Simulation summary

| crystal | system | method | remark | mean cation–anion bond length in cation layer 1 (numbered from the positively polarized face) [Å] | mean cation–anion bond length in cation layer 2 (numbered from the positively polarized face) [Å] | mean cation–anion bond length in cation layer 3 (numbered from the positively polarized face) [Å] | mean cation–anion bond length in cation layer 4 (numbered from the positively polarized face) [Å] |
|---|---|---|---|---|---|---|---|
| isolated slab with 4 metal-atom layers built from bulk ferroelectric Pca21 Hf₀.₅Zr₀.₅O₂ in the (001) orientation | polar axis c, Hf and Zr in alternate planes, with 1 × (F⁻ added on the positive face and O replaced by F on the negative face) per 26 Å² cell | r2SCAN+rVV10 | not checked against measurements | 2.057 | 2.146 | 2.140 | 2.095 |